{"formula": "step in which adsorbed MoOF4 and adsorbed H react to give adsorbed MoOF3 and adsorbed HF on Mo(110)", "xc": "r2SCAN+rVV10//rev-vdW-DF2", "remark": "the same calculation in rev-vdW-DF2 missed its lab check; the saddle is only one stage's, and another may be higher; DFT didn't follow the whole path", "E_act vs. separately adsorbed reactants [eV]": 1.57}
{"formula": "electron-induced heterolytic cleavage SiFClBr → SiFCl⁺ + Br⁻ in the gas phase", "xc": "r2SCAN-D4//ωB97X-D3(BJ)", "remark": "not checked against measurements", "minimum energy thermochemically required for the reaction at 0 K [eV]": 8.90}